Formula; System; Theory; Substitution energy E_sub [eV]
N1 Ti1; lutetium at the titanium position, 1/16 substitution; HSE06; 0.84